Compound  Symmetry  Case  Theory  Result
Li2SrZn2Si2  R-3m  (01-12) surface  r²SCAN  work function 1.9 eV
BiS<sub>2</sub>  C2/m  -  optB86b-vdW  volume 24 Å³ per atom
Be<sub>4</sub>TeO<sub>7</sub>  F-43m  -  r²SCAN  lattice thermal conductivity in its best direction at 300 K by the Boltzmann equation in r2SCAN 68.00 W/(m K)
Cd3ZnS4  P-43m  -  Boltzmann equation in the hybrid HSE06  share of the lattice thermal conductivity that is tunnelling between modes at 300 K by the Boltzmann equation in HSE06 1.18 %; ratio of the best direction's lattice thermal conductivity to the worst's at 300 K by the Boltzmann equation in HSE06 1.00; lattice thermal conductivity in its worst direction at 300 K by the Boltzmann equation in HSE06 13.22 W/(m K); mean width of the phonons, as a share of their frequency, at 300 K by the Boltzmann equation in HSE06 0.76 %; mean lattice thermal conductivity in HSE06 at 300 K 13.22 W/(m K)
La<sub>4</sub>ThSb<sub>5</sub>  I4/m  -  the bands' velocities (r2SCAN, with PBEsol's spin-orbit correction)  plasma energy in r2SCAN, with any correction for spin-orbit coupling 2.70 eV
chalcopyrite CuAlSe2  I-42d  -  ensemble Monte Carlo (on r2SCAN's valleys corrected by HSE06)  mean velocity of electrons over their first 50 nm at 100 kV/cm 3.29 10⁷ cm/s; drift velocity of electrons at 100 kV/cm 1.08 10⁷ cm/s
ZrNbN2  R-3m  -  r²SCAN  width of the hyperbolic range of photon energy 0.02 eV; chroma C* 5; lightness L* 93; redness a* 0.00; yellowness b* 5; least plasma energy over polarisations 6.63 eV
Sb<sub>3</sub>Se<sub>4</sub>  R-3m  -  r²SCAN  ratio of the second-greatest to the greatest of the three principal plasma energies 1; share of sunlight that a flat surface absorbs 39 %; transmittance of daylight through a film 10 nm thick 9 %; plasmonic quality −ε1/ε2 at 633 nm 0.00; reflectance at 633 nm 63 %; contrast of the reflectance between polarisations at 633 nm 4 points
MoSi2-type Hf2Cu  I4/mmm  -  r²SCAN  density 12.56 g/cm³; cohesive energy 5.69 eV/atom; states at Fermi level 0.473 per eV per atom
LaYTe<sub>3</sub>  Cmcm  -  r²SCAN  calculated band gap 0.4 eV
Mg2Ni2Ge  Immm  -  r²SCAN  volume 15 Å³ per atom
Ce<sub>2</sub>ZnSb<sub>4</sub>  P-4m2  -  r²SCAN  density 7.06 g/cm³; energy above competing phases -29 meV/atom; cohesive energy 3.68 eV/atom; states at Fermi level 0.539 per eV per atom